C1b SnPtMn | r2SCAN | lowest energy change on exchanging the positions of two dissimilar atoms 0.80 eV
BeCd3Te4 in P-43m | r2SCAN+rVV10 | lowest energy change on exchanging the positions of two dissimilar atoms -0.01 eV
Ta3Ge2 in P4/mbm | r2SCAN | lowest energy change on exchanging the positions of two dissimilar atoms 3.17 eV
Ca4CuGa3 in Pmm2 | r2SCAN+rVV10 | lowest energy change on exchanging the positions of two dissimilar atoms -0.06 eV